{"formula": "Mo5Al2 intermetallic", "sg": "R-3m", "xc": "PBEsol", "volumetric mass density [g/cm3]": 8.340, "average nearest-neighbor distance [Å]": 2.611, "unit-cell edge length a [Å]": 4.417, "c lattice constant [Å]": 18.87, "mean radius of the first coordination shell around the molybdenum site [Å]": 2.831}
{"formula": "Al3NiCu2 intermetallic", "sg": "P4mm", "xc": "r2SCAN", "volumetric mass density [g/cm3]": 5.846, "average nearest-neighbor distance [Å]": 2.490, "unit-cell edge length a [Å]": 3.038, "c lattice constant [Å]": 8.209, "Al-site bond length averaged over the 12 nearest neighbours [Å]": 2.677}
{"formula": "Y4Li4Se3STe4", "sg": "Pm", "xc": "HSE06", "volumetric mass density [g/cm3]": 4.620, "average nearest-neighbor distance [Å]": 2.766, "unit-cell edge length a [Å]": 7.954, "unit-cell edge length b [Å]": 4.577, "c lattice constant [Å]": 11.78, "lattice angle β of the conventional cell [°]": 103.1}
{"formula": "CuHg2AlSe4 (copper mercury aluminum selenide)", "sg": "I-42m", "xc": "r2SCAN", "volumetric mass density [g/cm3]": 6.611, "average nearest-neighbor distance [Å]": 2.483, "unit-cell edge length a [Å]": 5.832, "c lattice constant [Å]": 11.93, "Cu-site bond length averaged over the 4 nearest neighbours [Å]": 2.438}